DFT results

According to r²SCAN+rVV10, the reaction MoF6 → MoF5* + F* at a full inhibitor layer of ethanol (bound by EtOH → C2H5O* + ½ H2; 6.7 per nm²) on pristine W(110) (1.48 nm² of surface per supercell) (remark: not checked against measurements) has an energy of the adsorbed products relative to the separated reactants of -3.19 eV.
According to r²SCAN+rVV10, the reaction O-H* + Hf(NMe2)4 → O-Hf(NMe2)3* + HNMe2 (Hf(NMe2)4 = tetrakis(dimethylamido)hafnium) at a full inhibitor layer of 1-hexyne (bound by BuCCH + OH* → C6H9* + H2O; 5.0 per nm²), less one molecule per cell, on amorphous HfO2 with 6.7 OH per nm² (1.19 nm² cell) (remark: not checked against measurements; a surface atom is drawn up, over an unknown barrier; one patch of a glass that a learned potential made) has an energy of the adsorbed products relative to the separated reactants of -0.14 eV.
According to transition-state theory on rev-vdW-DF2//r²SCAN+rVV10, the reaction O-H* + Hf(NEtMe)4 → O-Hf(NEtMe)3* + HNEtMe (Hf(NEtMe)4 = tetrakis(ethylmethylamido)hafnium) on α-cristobalite SiO2(101) with 4.9 single silanols per nm² (1.63 nm² cell, gas at 10 Pa) (remark: this method missed its lab check on sticking probabilities; an upper limit; no saddle was found) has a log10 of the reaction probability at 250 °C of 0.0.
According to rev-vdW-DF2//r²SCAN+rVV10, the reaction Mn(EtCp)2 → Mn(EtCp)* + EtCp* (Mn(EtCp)2 = bis(ethylcyclopentadienyl)manganese) on pristine Cu(111) (0.88 nm² of surface per supercell) (remark: r2SCAN+rVV10 missed its lab check on barriers; crowded by its periodic images; the gas's spin state is unsure) has a transition-state energy relative to the separated reactants of -1.22 eV.
According to optB88-vdW//r²SCAN+rVV10, tricarbonyl(trimethylenemethane)ruthenium adsorbed on a full inhibitor layer of diethyl disulfide (bound by Et2S2 → 2 C2H5S*; 2.8 per nm²) on clean (100) surface of TiN (1.78 nm² of surface per supercell) (remark: not checked against measurements; its electronic state is in doubt) has an adsorption energy for molecular (undissociated) adsorption, negative if favourable of -0.61 eV.
At the transition-state theory on optB88-vdW//r²SCAN+rVV10 level, bis(ethylcyclopentadienyl)ruthenium adsorbed on a full inhibitor layer of (dimethylamino)dimethyl(octyl)silane (bound by SiMe2(nOct)(NMe2) → SiC12H28N* + ½ H2; 1.9 per nm²), less one molecule per cell, on pristine Ru(0001) (1.57 nm² of surface per supercell) (remark: not checked against measurements; the reference layer relaxed to a lower form; with estimated vibrations) shows an Arrhenius activation energy E_a,des for desorption of the intact molecule, T = 250 °C of 1.28 eV, a lg(k_des/s⁻¹), molecular desorption, T = 150 °C of 3.0, a lg(k_des/s⁻¹), molecular desorption, T = 250 °C of 5.9 and a lg(k_des/s⁻¹), molecular desorption, T = 350 °C of 7.9.
According to transition-state theory on HSE06-D3(BJ)//r²SCAN+rVV10, the reaction Mo(PhEt)2 → Mo(PhEt)* + PhEt (Mo(PhEt)2 = bis(ethylbenzene)molybdenum) on Al₂O₃ (amorphous, 7.2 surface F per nm²) (in-plane cell area 2.22 nm², pressure of the gas 10 Pa) (remark: r2SCAN+rVV10 missed its lab check on sticking probabilities; a higher saddle may lie on the way; a lower path may exist; its electronic state is in doubt; one patch of a glass that a learned potential made; the saddle covers only part of the step; the slab has a lower form) has an Arrhenius activation energy for reaction from the adsorbed state (250 °C) of 2.55 eV, a common logarithm of the forward reaction rate coefficient (per second, from the adsorbed state) at 250 °C of -10.9 and a lg(k_rev/s⁻¹), T = 250 °C of 10.9.